r2SCAN+U predicts that MnScThO5 [C2/m] has an energy of formation of -3.4 eV per atom.
DFT-r2SCAN predicts that ZrTaC$_{2}$ [No. 123] (NM calculation) has a volume of 12 Å³ per atom.
DFT-r2SCAN predicts that Ca$_{4}$Mg$_{3}$H$_{14}$ [No. 189] has a net moment of 0.0 μB per atom.
r2SCAN+rVV10 predicts that BiAl2Se5 [P1] has a volume of 28 Å³ per atom.
DFT-r2SCAN predicts that MnGe [No. 191] has an energy of formation of -0.1 eV per atom.
r2SCAN+U predicts that Fe$_{3}$GaO$_{4}$F$_{4}$ [No. 6] has an energy of formation of -2.2 eV per atom.
r2SCAN+rVV10 predicts that K$_{8}$LiV$_{4}$Mn$_{3}$H$_{24}$ (100) [No. 221] has a surface energy of 0.6 J/m².
DFT-r2SCAN gives Li$_{6}$Mn$_{2}$ON$_{2}$S [No. 99] an energy of formation of -1.1 eV per atom.
DFT-r2SCAN gives W₂Mo₉MnC₆ [Cm] an energy of formation of -0.1 eV per atom.
r2SCAN+rVV10 gives NbPTe$_{3}$Se [No. 2] a volume of 27 Å³ per atom.
r2SCAN+U gives MnInO$_{2}$(BO$_{3}$) [No. 2] a net moment of 0.0 μB per atom.
r2SCAN+U predicts that Y4Co3MnO14 [R-3m] (remark: the magnetic order is undecided) has a largest atomic moment of 2.67 μB, a magnetisation of 0.19 T and a lead of parallel spins over the best other order of -4 meV per magnetic atom.
r2SCAN+U gives Mn$_{2}$MoO$_{4}$ [No. 227] a net moment of 1.1 μB per atom.
DFT-r2SCAN predicts that Cu2Zn3O4 [P1] has an energy of formation of -1.2 eV per atom.
r2SCAN+U gives Zn$_{3}$VO$_{5}$ [No. 12] a density of 5.78 g/cm³.
r2SCAN+U+rVV10 predicts that TiAsO$_{3}$ [No. 2] (remark: the magnetic order is undecided) has a largest atomic moment of 0.67 μB, a magnetisation of 0.17 T and a lead of parallel spins over the best other order of 0.0 meV per magnetic atom.
DFT-r2SCAN gives LuCu7O12 [Im-3] a net moment of 0.0 μB per atom.
r2SCAN+U predicts that BaCr$_{2}$RuO$_{6}$ [No. 10] has a volume of 14 Å³ per atom.
r2SCAN+rVV10 predicts that NaZrON [No. 59] has a net moment of 0.0 μB per atom.
DFT-r2SCAN predicts that Sr$_{2}$Cu$_{2}$O$_{5}$ (010) [No. 55] has a surface energy of 1.0 J/m².
r2SCAN+U predicts that Cu$_{3}$HgMnSbO$_{6}$ [No. 1] has a bulk modulus of 88 GPa.
DFT-r2SCAN gives Ir$_{2}$SiO$_{6}$ [No. 193] a volume of 13 Å³ per atom.
DFT-r2SCAN predicts that SrV$_{4}$N$_{4}$ [No. 87] has a shear modulus of 111 GPa and a Young's modulus of 282 GPa.
DFT-r2SCAN predicts that TiC$_{30}$Sb$_{3}$Te$_{6}$ [No. 143] (remark: the magnetic order is undecided) has a net moment of 0.0 μB per atom.